DFT results

Calculations on Zr$_4$Ni$_2$In$_5$ [No. 10] with DFT-r2SCAN yield a mean interband ε2 from 800 to 2500 nm of 35.